{"compound": "ScGaN2", "space_group": "R-3m", "system": "+0.8% uniaxial strain along [11-20]", "method": "evGW0@r²SCAN", "calculated energy band gap [eV]": 2.77}
{"compound": "2H-tungsten diselenide", "system": "under 3 GPa", "method": "HSE06+D3(BJ)", "calculated energy band gap [eV]": 1.28, "experiment": "WSe2 (P63/mmc) at ambient pressure: band gap 1.21 eV (indirect, bulk)"}
{"compound": "tetragonal magnesium boron nitride (Mg3BN3)", "space_group": "P4/mmm", "system": "-1% [001] uniaxial strain", "method": "DFT (r2SCAN)", "mean lateral strain ε_lat [%]": 0.171}
{"compound": "trigonal Al2Mg2Te4Se", "space_group": "P-3m1", "system": "+1% axial strain along [1-100] at fixed cross-section", "method": "HSE06+D3", "remark": "doubtful: the run may have ended in a false, metastable or unconverged electronic or spin state", "strain energy E_s [meV/atom]": 0.764, "axial stress under uniaxial loading (tensile positive) [GPa]": 0.835}
{"compound": "monoclinic Ru3W5", "space_group": "Pm", "method": "MACE-MPA-0 (machine-learned potential)", "G_VRH [GPa]": 72.91, "Young's modulus (Voigt–Reuss–Hill average) [GPa]": 200.6, "Poisson's ratio (Hill)": 0.376, "polycrystalline longitudinal elastic wave velocity v_l [km/s]": 4.691, "transverse sound velocity v_t of the polycrystalline aggregate [km/s]": 2.094, "Debye temperature (elastic) [K]": 283.6}
{"compound": "tetragonal Ta2YGe2", "space_group": "I4/mmm", "method": "SCAN", "remark": "doubtful: it includes the strain energy of another functional's geometry", "ΔE_f [eV/atom]": -0.63}
{"compound": "BaMgYWO6", "space_group": "Cm", "method": "DFT (PBEsol)", "Debye temperature (elastic) [K]": 436.8}
{"compound": "Ta2Nb2Co4Si3Ge", "space_group": "I-42m", "method": "hybrid DFT (HSE06)", "highest Gamma-point phonon wavenumber of the calculated cell [1/cm]": 381.8, "energy of mixing ΔE_mix (reference states: TaNbCo2Si2 and TaNbCo2Ge2, both in space group P-4m2) [meV/atom]": -0.713}